1. FrKF4 [C2/c]: r2SCAN total magnetic moment per atom 0.00 μ_B/atom
2. Pd₂ZnIn [Fm-3m]: r2SCAN (remark: metallic, and in good metals electrons carry most of the heat) bulk-to-shear modulus ratio 5.46, longitudinal speed of sound 4.18 km/s, transverse speed of sound 1.61 km/s, average elastic wave velocity v_m 1.82 km/s, T_Debye 216 K, minimum lattice thermal conductivity 0.65 W/m·K
3. lead metavanadate (PbV₂O₆) [Pnma]: r2SCAN hole effective mass along the c axis 1.1 m_e, m*_h,a 2.2 m_e, hole mass along the b-axis 12 m_e
4. Ti₅NiPd₄ [P4/mmm]: r2SCAN per-atom electron population of the occupied Ti(3d) states 2.8, band center ε_3d − E_F of occupied Ti states -1.86 eV, per-atom electron population of the occupied Ni(3d) states 8.8, band center ε_3d − E_F of occupied Ni states -2.55 eV, per-atom electron population of the occupied Pd(4d) states 9.2, band center ε_4d − E_F of occupied Pd states -3.85 eV
5. YMo6Te8 [R-3]: r2SCAN+rVV10 avg. Bader charge (Y) 1.84 e, avg. Bader charge (Mo) 0.57 e, avg. Bader charge (Te) -0.65 e
6. LiTl₂CoF₆ [Immm]: r2SCAN+U energy above the ground-state hull 47 meV atom⁻¹, crystal density 7.08 g/cm^3, formation energy with SOC -2.266 eV per atom
7. Zr₄Nb₂C₃S₃ [C2/c]: r2SCAN electric field gradient V_zz at Nb 3.29 ×10²¹ V/m², asymmetry parameter of the electric field gradient at Nb 0.35, absolute value of the nuclear quadrupole coupling constant of niobium 25.5 MHz, highest Nb NQR frequency 4.20 MHz
8. Sr₂Ca₄La [P3m1]: r2SCAN free-carrier plasma frequency 0.99 eV, r.m.s. Fermi speed 1.95 ×10⁵ m/s, ρ_0λ product 116 ×10⁻¹⁶ Ω m², ω_p,min 0.14 eV, Drude plasma energy (maximum over directions) 1.20 eV, resistivity–mean free path product along the best axis 78.4 ×10⁻¹⁶ Ω m²